DFT results

SrZrSe3 (Pnma), (010) surface, 5.9 Å film by HISS (remark: doubtful: it includes the strain energy of another functional's geometry) → γ_surf 0.74 J/m^2
HgZn4S3Te2(010) (Cm), d_slab = 6.1 Å by r2SCAN+rVV10+SOC (remark: doubtful: it includes the strain energy of another functional's geometry) → γ_surf 0.46 J/m^2
Au3Cu(0001) (P63/mmc), d_slab = 11.7 Å by WC → γ_surf 1.34 J/m^2
Ru4RhPt3(110) (P4mm), d_slab = 7.6 Å by DFT-HSE06 (remark: doubtful: it includes the strain energy of another functional's geometry) → γ_surf 2.81 J/m^2